When a free-standing (011) film of 8 cation layers cut from polar orthorhombic (Pca21) HfO2 (polar axis c, with 1 × (F⁻ added on the positive face and H⁺ added on the negative face) per 37 Å² cell) is calculated with r²SCAN+rVV10 (remark: not checked against measurements), the ratio of mid-film to bulk polar displacement along the bulk polar direction is 106 %, the in-plane polar displacement of cations relative to anions at the film centre (magnitude) is 0.215 Å and the out-of-plane cation displacement relative to the anions at the slab centre (towards the positive face) is 0.218 Å.